{"formula": "Mg6SSeTe4", "sg": "P3m1", "case": "shear strain of +2.25% between the [0001] and [11-20] directions", "xc": "HSE06", "me* [m0]": 0.25}
{"formula": "TiS2Br2", "sg": "C2/m", "case": "in the unit cell of ZrS2Br2", "xc": "rev-vdW-DF2", "calculated Eg (direct) [eV]": 0.865}
{"formula": "CsCrSO6", "sg": "P312", "xc": "PBEsol", "ΔHf [eV/atom]": -1.51}
{"formula": "In3N2Sb", "sg": "P31m", "case": "+2% uniaxial strain along [0001]", "xc": "PBEsol", "atomic volume [Å3/atom]": 20.8}
{"formula": "LaP (lanthanum phosphide)", "sg": "Fm-3m", "case": "in the unit cell of AmP", "xc": "r²SCAN", "remark": "without LO-TO splitting", "highest Γ-point phonon frequency [cm^-1]": 204}
{"formula": "K3MoSe4 (potassium molybdenum selenide)", "sg": "I-43m", "case": "in the unit cell of K3MoS4", "xc": "r²SCAN", "mean NN distance [Å]": 2.661, "mean first-shell distance at the Se site [Å]": 2.370}
{"formula": "SnReS4 (tin rhenium sulfide)", "sg": "C2/m", "case": "at a pressure of 4 GPa", "xc": "HISS", "calculated electronic band gap [eV]": 0.00}
{"formula": "Cr-Fe compound Cr3Fe", "sg": "Cmcm", "case": "ε_biax = -0.8% in the (001) plane", "xc": "PBEsol", "magnetic moment [μB per atom]": 0.42}
{"formula": "Hf-Mn-Zn compound HfMn2Zn3", "sg": "P4/mmm", "xc": "PBEsol+DMFT", "remark": "not the ground state", "maximum dynamically screened moment of a d shell in the paramagnetic state [Bohr magnetons]": 3.315, "largest equal-time local magnetic moment of any d shell [Bohr magnetons]": 3.481}
{"formula": "MgPb4SSe4", "sg": "I4/m", "case": "biaxially strained by +1% in the (001) plane, cell otherwise fixed", "xc": "HSE06", "calculated electronic band gap [eV]": 1.38}
{"formula": "La-Au-Cd-Ga compound LaAu2CdGa2", "sg": "P-3m1", "case": "under uniaxial strain of +3% in the [0001] direction", "xc": "MACE-MPA-0 (machine-learned potential)", "strain energy [meV/atom]": 3.673, "axial stress under uniaxial loading (tensile positive) [GPa]": 1.717}
{"formula": "PbCdSe2 (lead cadmium selenide)", "sg": "P3m1", "case": "at a pressure of 2 GPa", "xc": "LDA", "me* [m0]": 0.21}
{"formula": "Ir-Co-Cu-Al compound IrCo2Cu2Al", "sg": "Imm2", "case": "at a pressure of 3 GPa", "xc": "r²SCAN", "magnetic moment [μB per atom]": 0.65}
{"formula": "9R-ZnS", "sg": "R3m", "measured": "ZnS (phase not stated): Young's modulus = 75 GPa (polycrystal, CVD); ZnS (sphalerite, F-43m): shear modulus = 31.5 GPa (298 K)", "xc": "r²SCAN", "G_VRH [GPa]": 35.43, "Young's modulus (Voigt–Reuss–Hill average) [GPa]": 92.37, "C11 [GPa]": 129.2, "C12 [GPa]": 58.79, "C13 [GPa]": 44.98}
{"formula": "Ta-Au compound Ta3Au2", "sg": "I4/mmm", "xc": "r²SCAN", "DOS near EF (about ±0.2 eV) [states/eV per atom]": 0.568}
{"formula": "CClN", "sg": "Pmmn", "xc": "mBEEF", "remark": "doubtful", "mh* (harmonic average over directions) [m0]": 4.409}
{"formula": "Bi3SbSe2Te4", "sg": "Pm", "xc": "rev-vdW-DF2", "remark": "doubtful", "absorption index k at 589 nm": 5.614}
{"formula": "CaGaAsO", "sg": "P6_3mc", "xc": "r2SCAN+D4", "static k value": 12.9}
{"formula": "MgSn2Se3 (magnesium tin selenide)", "sg": "C2/m", "case": "C2/m site ordering", "xc": "PBEsol", "atomic volume [Å3/atom]": 24.6}
{"formula": "PuAl3", "sg": "Pm-3m", "measured": "PuAl3 (phase not stated): formation enthalpy = -180.8 kJ/mol", "xc": "LDA", "ΔHf [eV/atom]": -0.37}
{"formula": "SrZrTeO6", "sg": "P312", "xc": "PBEsol", "C13 [GPa]": 51.47, "C33 [GPa]": 91.24, "C44 [GPa]": 37.97, "median energy of optical excitations [eV]": 8.609, "Poisson's ratio νH in the Hill approximation": 0.302, "longitudinal sound velocity vl (polycrystalline) [km s⁻¹]": 5.431}
{"formula": "Ta-V-Co compound Ta5VCo10", "sg": "Immm", "case": "ε_biax = -1.5% in the (001) plane", "xc": "HSE06", "calculated electronic band gap [eV]": 0.00}
{"formula": "Hf-W compound Hf5W4", "sg": "P-3m1", "xc": "PBEsol", "calculated electronic band gap [eV]": 0.00}
{"formula": "Al7P6Sb", "sg": "Cm", "xc": "PBEsol", "remark": "doubtful", "me* [m0]": 0.32}